Simulation summary

r2SCAN meta-GGA predicts that Ru migration in bulk fcc Ir (remark: this method missed its lab check; not relaxed in its magnetic state) has an energy difference between the substitutional Ru–vacancy pair on Ir sites and the most stable state of Ru there of 1.66 eV.